Computed values

Si0.5Ge0.5(100)-(2×1), with one H on each dimer atom, etch step (*Ge)2(*GeH)SiH + H2O(g) → (*Ge)2SiH(OH) + *GeH2 (H2O breaking the Si-Ge dimer bond), initial bond lengths at one Si site: Si–H 1.49 Å, Si–Ge 2.38, 2.39, 2.44 Å, cell area 1.22 nm² / rev-vdW-DF2//r2SCAN+rVV10 (remark: r2SCAN+rVV10 missed its lab check on barriers; one random arrangement of the alloy) / ΔE‡ relative to the adsorbed state: 1.04 eV / transition-state energy relative to the separated reactants: 0.90 eV / barrier height for the reverse reaction: 1.49 eV / effective activation energy Ea,eff (largest uphill climb from any state to a later one): 1.04 eV
Ir (Fm-3m), hydrogen interstitial, lowest-energy site, H referenced to gas-phase H2 / RPBE on rescaled r2SCAN geometries / solution energy E_sol excluding zero-point energy: 1.12 eV / heat of solution with the ZPE correction calculated in r2SCAN: 1.07 eV
the gas-phase dissociative electron attachment e⁻ + MoCpCl → MoCp⁻ + Cl / CCSD(T)//ωB97X-D3(BJ) (remark: not checked against measurements) / 0 K thermochemical limit for the reaction: 4.28 eV
Ru(0001) (clean surface), reaction OctSH → C8H17S* + H* (by S-H scission; OctSH = 1-octanethiol), 1.57 nm² periodic slab, gas held at 10 Pa / transition-state theory on r2SCAN+rVV10 (remark: this method missed its lab check on sticking probabilities; an upper limit; crowded by its periodic images; no saddle was found) / log10 of the net rate per site in s⁻¹ at 150 °C, ignoring competing reactions: 4.3 / log10 of the net rate per site in s⁻¹ at 250 °C, ignoring competing reactions: 4.3 / log10 of the net rate per site in s⁻¹ at 350 °C, ignoring competing reactions: 4.2 / log10 of the net rate per site in s⁻¹ at 450 °C, ignoring competing reactions: 4.2
amorphous indium gallium zinc oxide with an atomic ratio of In:Ga:Zn = 2:1:1, Zn atom (bonded to 5 O; 3.24 Å from the defect) at interstitial H (charge -1; as H on metal; nearest metals Ga at 1.8 Å, In at 2.1 Å, Zn at 2.6 Å, Zn at 2.7 Å and In at 3.0 Å) / LAK on r2SCAN geometries (remark: such values missed their lab check; a learned potential made the glass; usually not the lowest form at this charge) / electric quadrupole interaction constant C_Q(⁶⁷Zn): 12.6 MHz
gaseous NFCl⁻, triplet, in loosely held pieces, anion of: chlorofluoronitrogen / r2SCAN-D4//ωB97X-D3(BJ) (remark: a ground state's spin is unsure) / singlet–triplet splitting ΔEST (singlet minus triplet, no ZPE): 0.33 eV
amorphous Ga-Zn mixed oxide with a molar Ga-to-Zn ratio of 5:1, Ga atom (neighbours O at 1.85, 1.91 and 1.92 Å; nearest metal Zn at 2.86 Å; 1.63 Å from the defect) with the most spin in its sphere at an O vacancy (charge +1; the missing O was bonded to 3 Ga; nearest metals Ga at 1.6 Å, Ga at 2.7 Å, Ga at 2.8 Å, Ga at 3.1 Å and Ga at 3.4 Å) / r2SCAN (remark: not checked against measurements; a learned potential made the glass; this method's Ga and In couplings were 30 to 70% too small in two measured radicals; the isotropic part lacks core polarization; this form is never the stable one in HSE06) / Ga-69 isotropic HFCC: 3964 MHz / principal value of A(⁶⁹Ga) with the smallest magnitude: 3881 MHz / principal value of A(⁶⁹Ga) with the second-largest magnitude: 3881 MHz / ⁶⁹Ga hyperfine coupling Azz (largest-magnitude principal value): 4130 MHz
clean (101) surface of anatase TiO2, etch step CF4(g) → CF3 (on 1 O) + F (on 1 Ti) (CF4 breaking its C-F bond), periodic surface cell, 1.16 nm² in area / transition-state theory on HSE06-D3(BJ)//r2SCAN+rVV10 (remark: not checked against measurements) / log10(rate/s⁻¹) per free site, from the gas at 1 Torr and 25 °C: -39.3 / log10(rate/s⁻¹) per free site, from the gas at 1 Torr and 250 °C: -21.4 / log10(rate/s⁻¹) per free site, from the gas at 1 Torr and 600 °C: -11.6 / log10 of the rate constant (s⁻¹) from the adsorbed state at 25 °C: -32.0 / log10 of the rate constant (s⁻¹) from the adsorbed state at 250 °C: -13.0
gas-phase ion-pair formation e⁻ + SH(NEtMe) → SH⁻ + NEtMe⁺ (rearranged) + e⁻ / ωB97M-V//ωB97X-D3(BJ) (remark: not checked against measurements) / 0 K thermochemical limit for the reaction: 5.44 eV
bare α-Al2O3(0001), C atom (bonded to O and 2 C) of intact adsorbed hexafluoroacetylacetone (enol), coverage 0.73 per nm² / PBEsol ΔSCF on r2SCAN+rVV10 geometries (remark: not checked against measurements; at best metastable, as a reacted form is lower; a bond of the surface opens) / ΔEB(C 1s) vs. C bonded to O and 2 C in Hhfac(g) (heavy-neighbor distances 1.31, 1.36 and 1.52 Å): -1.90 eV
α-cristobalite SiO2(101) with 4.9 single silanols per nm², band of the O-H stretch of weakly hydrogen-bonded OH bonded to Si (one mode per cell) at the reacting site after the step O-HfCl3* + H2S → O-HfCl2(SH)* + HCl (earlier: HfCl4 binds at O-H and loses Cl as HCl), 1.6 nm² cell / PBEsol (remark: such values missed their lab check in r2SCAN+rVV10; the product may have lower forms) / band position (harmonic approximation): 3173 1/cm
MoSi2 (I4/mmm), Co on Mo's site / r2SCAN (remark: not checked against measurements; it's magnetic in only some functionals) / formation energy relative to the most stable Co site in the extreme Mo-rich limit, where a native defect has zero formation energy: 3.66 eV / formation energy relative to the most stable Co site in the extreme Si-rich limit, where a native defect has zero formation energy: 0.00 eV / E_f − E_f,min for Co sites at mid-range chemical potentials: 0.00 eV
zinc-blende InP, indium-site arsenic, 1E20 defects/cc, defect charge +2, free-carrier scattering off / r2SCAN + T-matrix and Boltzmann transport (remark: this method missed its lab check on dopants that give free carriers; the defect's scattering is probably a little low) / κL reduction at room temperature: 49 % / Δ(1/κ) at room temperature: 15 m K/kW
Na-for-Li substitution at a (11-20)-plane 180° domain wall in the R3c phase of LiNbO3, Y-wall, charge state 0, defect site (0.25, 0.25, 0.25) in rhombohedral coordinates of the non-polar reference structure, 82 Å² wall area per defect / r2SCAN+rVV10 / smallest Na bond length, most stable domain-wall configuration: 2.16 Å / net atomic charge of Na from Bader analysis, most stable site at the DW: 0.86 e / min. Na bond length (preferred domain): 2.15 Å / net Bader charge of Na in the lower-energy domain: 0.86 e
missing O atom at the (100) 180° domain wall of ferroelectric orthorhombic ZrO2 (space group Pca2₁), tetragonal motif maintained across the boundary, polar layers not offset, defect with charge 0 at (0.25, 0.75, 0.25) in the paraelectric parent cell, O site in 3-fold coordination, 51 Å² of boundary per defect / HSE06 on r2SCAN+rVV10 geometries (remark: not checked against measurements) / abs(E_domain 1 − E_domain 2) of the defect: 0.003 eV
the transition state of the gas-phase reaction MoH2Cp2 + Si(OH)(OSiH3)3 → MoH(OSi(OSiH3)3)Cp2 + H2, singlet path; second reactant: a molecular model of a lone silanol; surface modeled: silica / ωB97X-D3(BJ) / Mo···H separation in the bond undergoing cleavage: 2.34 Å / bond order (Mayer) of the Mo–H bond undergoing cleavage: 0.23 / H···O separation in the bond undergoing cleavage: 1.78 Å / bond order (Mayer) of the H–O bond undergoing cleavage: 0.02 / interatomic distance R(Mo-O) of the incipient bond: 2.76 Å / forming-bond Mo-O Mayer BO: 0.17
the reaction CH3* → CH2* + H* on Rh(211) / harmonic transition-state theory on r2SCAN+rVV10//rev-vdW-DF2 (remark: the same calculation in rev-vdW-DF2 missed its lab check on barriers; the slab's lower magnetic state isn't used) / base-10 logarithm of the forward reaction rate constant in s⁻¹ at 200 °C: 9.5 / base-10 logarithm of the forward reaction rate constant in s⁻¹ at 300 °C: 10.1 / base-10 logarithm of the forward reaction rate constant in s⁻¹ at 400 °C: 10.6 / common logarithm of the rate constant of the back reaction in s⁻¹ per site, at 300 °C and unit coverages: 8.4
monoclinic HfO2 (P21/c), pair made of hafnium-site titanium and oxygen-site carbon, global-minimum configuration found for each charge state / r2SCAN (remark: its two charges lie on unlike sites or axes; not checked against measurements) / trap level Et − Ev (2+/2−): 2.34 eV / pressure coefficient of ε(+2/-2) − EV: 11 meV/GPa / pressure dependence of the (+2/-2) level depth below EC, d(EC − ET)/dP: -6 meV/GPa
In2O3 (Ia-3) with F on 2.08% of the O sites (9.5×10²⁰ cm⁻³), periodic array of neutral dopants, at the undoped r2SCAN lattice, no spin-orbit coupling / LAK on r2SCAN geometries (remark: not checked against measurements) / v_doped/v_undoped (band velocity at the Fermi surface, supercell folding corrected): 0.99 / spectral weight of the band crossing EF after unfolding: 98 % / site-projected band weight on F (Fermi surface): 0.5 % / pre-doping band weight on the replaced atom at EF: 0.9 %
reaction MoO2(acac)2* → MoO2(CH3C(O)CC(CH3)O)(acac)* + H* on Mo(110) precovered with 9.1 H per nm², 1.75 nm² cell, acac: acetylacetonate / r2SCAN+rVV10//rev-vdW-DF2 (remark: the same calculation in rev-vdW-DF2 missed its lab check on clean surfaces' barriers) / reaction barrier measured from the adsorbed reactant: 0.59 eV / transition-state energy referenced to the vapour-phase reactant: -5.65 eV / ETS(covered) − ETS(clean), both relative to the gas phase: 0.34 eV
gaseous SrI⁻, anion of: strontium monoiodide / ωB97M-V//ωB97X-D3(BJ) / GS spin multiplicity: 1
Mo(NH3)F5* dissociation to Mo(NH3)F4* and F* on the Mo/N termination of β-Mo2N(001) / harmonic transition-state theory on rev-vdW-DF2 (remark: this method missed its lab check on barriers) / base-10 logarithm of the forward reaction rate constant in s⁻¹ at 200 °C: 10.9 / base-10 logarithm of the forward reaction rate constant in s⁻¹ at 300 °C: 11.4 / base-10 logarithm of the forward reaction rate constant in s⁻¹ at 400 °C: 11.6 / common logarithm of the rate constant of the back reaction in s⁻¹ per site, at 300 °C and unit coverages: -5.5
tetragonal (P42/nmc) HfO2 with Ca on 3.12% of the cation sites and Nb on 6.25% of the cation sites, stress-free, one quasi-random Hf29Nb2CaO64 cell / r2SCAN+rVV10 (remark: the tetragonal cell is distorted, and is tetragonal only on average) / mean net Bader charge of Nb: 2.87 e / mean net Bader charge of Hf: 2.74 e / mean net Bader charge of Ca: 1.59 e / mean net Bader charge of O: -1.36 e
H-decorated N dangling bond at an Si–N–Si site close to the Si3N4-on-Si(001) interface, 1.4 Å into the a-Si3N4 from interface 2 / HISS (remark: one site in one model; a lower structure may be missing; not checked against measurements) / detachment energy of hydrogen as a free atom, with the charge state staying at 0: 5.00 eV / H binding energy with respect to the isolated atom, Fermi energy at the valence-band edge of Si (positive if binding is favourable): 4.85 eV / Eb vs. free H atom (EF at Si midgap, positive if bound): 4.14 eV / hydrogen binding energy referenced to the free atom for a Fermi level at the silicon conduction band edge (positive when bound): 3.44 eV